According to r²SCAN+rVV10, PtCoS₄ in P2/m has an average interband dielectric loss factor ε″ over the 800–2500 nm band of 17.
At the r2SCAN meta-GGA level, VScGe in P4/nmm shows a volume scaling exponent of the magnetic moment of 0.26 and a bulk modulus of 121 GPa.